Simulation summary

With r²SCAN, we obtain for Sr_{Rb} in RbAuC2 [P4/mmm] (substitution level 1/8) a substitution energy E_sub of -0.71 eV.